{"compound": "slab model of the orthorhombic Pca21 HfO₂ (001) surface (free-standing, 3 cation layers)", "system": "P along c, adsorption of 1 OH⁻ on the P+ surface and 1 H⁺ on the P− surface per 26 Å²", "method": "r2SCAN+rVV10", "remark": "not checked against measurements", "eff. coordination no., cation layer 1 from the positive-polarization side": 5.6, "eff. coordination no., cation layer 2 from the positive-polarization side": 6.6, "eff. coordination no., cation layer 3 from the positive-polarization side": 5.8}